Simulation summary

We ran HSE06 on r²SCAN geometries on the 3C polytype of SiC (F-43m) with manganese substituting for 3.12% of the silicon at a dopant density of 1.5×10²¹ cm⁻³ (periodic charge-neutral doping, pristine r2SCAN lattice constants, SOC not included) (remark: not checked against measurements) and found that its calculated mean energy of the lowest majority-spin impurity band in the gap (above the valence band edge) is 1.49 eV, its calculated bottom of the lowest majority-spin impurity band in the gap (above the valence band edge) is 1.49 eV, its calculated top of the lowest majority-spin impurity band in the gap (above the valence band edge) is 1.84 eV, its filling of the lowest majority-spin impurity band in the gap is 100 %, its share on Mn of the lowest majority-spin impurity band in the gap is 44 % and its share on Mn's neighbors of the lowest majority-spin impurity band in the gap is 29 %. When cubic BN (F-43m) with Si at 1.56% of the N positions and a dopant density of 1.3 × 10²¹ /cm³ (neutral impurities periodically arranged on sites of 3m symmetry, undoped crystal's r2SCAN cell dimensions, no spin-orbit interaction) is calculated with LAK on r²SCAN geometries (remark: not checked against measurements; another form is close in energy, and other methods may prefer it), the calculated mean energy of the lowest majority-spin impurity band in the gap (above the valence band edge) is 1.25 eV, the calculated bottom of the lowest majority-spin impurity band in the gap (above the valence band edge) is 1.00 eV, the calculated top of the lowest majority-spin impurity band in the gap (above the valence band edge) is 1.54 eV, the filling of the lowest majority-spin impurity band in the gap is 100 %, the share on Si of the lowest majority-spin impurity band in the gap is 24 % and the share on Si's neighbors of the lowest majority-spin impurity band in the gap is 31 %. We ran r²SCAN on heavily Mn-doped 4H-SiC (P6_3mc) with 2.78% substitution on the Si sublattice (1.3×10²¹ cm⁻³) (periodic supercell, dopant charge state q = 0, k site next to 4 C, undoped r2SCAN cell parameters, site point group 3m, SOC not included) (remark: not checked against measurements; another form is close in energy, and other methods may prefer it) and found that its calculated mean energy of the lowest majority-spin impurity band in the gap (above the valence band edge) is 1.15 eV, its calculated bottom of the lowest majority-spin impurity band in the gap (above the valence band edge) is 0.88 eV, its calculated top of the lowest majority-spin impurity band in the gap (above the valence band edge) is 1.60 eV, its filling of the lowest majority-spin impurity band in the gap is 83 %, its share on Mn of the lowest majority-spin impurity band in the gap is 51 % and its share on Mn's neighbors of the lowest majority-spin impurity band in the gap is 24 %. We ran TASK on r²SCAN geometries on the 3C polytype of SiC (F-43m) with manganese substituting for 3.12% of the carbon at a dopant density of 1.5×10²¹ cm⁻³ (neutral-dopant supercell, cell held at the pristine r2SCAN lattice, mirror-only site symmetry, spin-orbit coupling omitted) (remark: not checked against measurements; another form is close in energy, and other methods may prefer it) and found that its calculated mean energy of the lowest majority-spin impurity band in the gap (above the valence band edge) is 0.66 eV, its calculated bottom of the lowest majority-spin impurity band in the gap (above the valence band edge) is 0.44 eV, its calculated top of the lowest majority-spin impurity band in the gap (above the valence band edge) is 0.85 eV, its filling of the lowest majority-spin impurity band in the gap is 100 %, its share on Mn of the lowest majority-spin impurity band in the gap is 69 % and its share on Mn's neighbors of the lowest majority-spin impurity band in the gap is 5 %. We ran TASK on r²SCAN geometries on 3C-SiC (F-43m) with Zn on 6.25% of the C sites (3.0×10²¹ cm⁻³) (periodic array of neutral dopants, at the undoped r2SCAN lattice, no spin-orbit coupling) (remark: not checked against measurements; the valence band edge is ill-defined) and found that its calculated mean energy of the lowest majority-spin impurity band in the gap (above the valence band edge) is 1.01 eV, its calculated bottom of the lowest majority-spin impurity band in the gap (above the valence band edge) is 0.80 eV, its calculated top of the lowest majority-spin impurity band in the gap (above the valence band edge) is 1.69 eV, its filling of the lowest majority-spin impurity band in the gap is 100 %, its share on Zn of the lowest majority-spin impurity band in the gap is 30 % and its share on Zn's neighbors of the lowest majority-spin impurity band in the gap is 30 %.